First-principles data

Task: estimate the PBEsol result for a (0 0 1)-oriented surface of monoclinic Ag1 B1 S2 [C2/c, monoclinic] (11.6 Å thick film).
Answer: computed smallest direct gap 1.893 eV

Task: estimate the HSE06 result for a sheet of GeBi2S2Te2 [R3m] (1 layer).
Answer: computed smallest direct gap 1.574 eV

Task: estimate the HSE06 result for monoclinic Ge5 Si1 [C2/m, monoclinic].
Answer: computed smallest direct gap 0.914 eV

Q: What does HSE06 give for rhombohedral Ag1 Cl3 Sn1 [R$\bar{3}$, rhombohedral]?
A: The computed smallest direct gap is 3.901 eV.

Q: What does HSEsol give for a (11$\bar{2}$0)-oriented surface of rhombohedral Ac1 Na1 Po2 [R$\bar{3}$m, rhombohedral] (12.0 Å thick film)?
A: The computed smallest direct gap is 1.620 eV.

Task: estimate the HSE06 result for rhombohedral Hg1 S3 Se1 Zn3 [R3m, rhombohedral].
Answer: computed smallest direct gap 1.752 eV

Q: What does PBEsol give for monoclinic Os1 Sb1 Te1 [P2$_{1}$/c, monoclinic]?
A: The computed smallest direct gap is 1.193 eV.

Task: estimate the HSE06 result for a (1 0 0)-oriented surface of double perovskite Cs$_{2}$AgAuCl$_{6}$ [I4/mmm, tetragonal] (3.6 Å thick film).
Answer: computed smallest direct gap 2.544 eV

Q: What does r2SCAN give for a (0 0 1)-oriented surface of orthorhombic Ba1 S3 Sn1 [Pnma, orthorhombic] (21.8 Å thick film)?
A: The computed smallest direct gap is 1.227 eV.

Task: estimate the HSE06+D3(BJ) result for a freestanding sheet of orthorhombic Ge1 Sb1 Te1 [Pnna, orthorhombic] (1-layer slab).
Answer: computed smallest direct gap 1.992 eV and hole mass (harmonic mean over directions) 0.649 m_e

Q: What does HISS give for a (1 0 0)-oriented surface of orthorhombic Hg2 O3 Zn1 [Cmc2$_{1}$, orthorhombic] (5.3 Å thick film)?
A: The computed smallest direct gap is 3.880 eV.

Task: estimate the rVV10 result for a freestanding sheet of trigonal Ga2 Mg2 S5 [P$\bar{3}$m1, trigonal] (1-layer slab).
Answer: computed smallest direct gap 1.208 eV